crystal & space group & case & experiment & functional & calculated energy band gap [eV] \\
\hline
rhombohedral antimony & - & +0.5% uniaxial strain along [1-100] & unstrained Sb (amorphous): band gap = 0.1 eV & r2SCAN & 0.00 \\
antiperovskite Ca3NBi & Pm-3m & - & - & HSE03 & 0.85 \\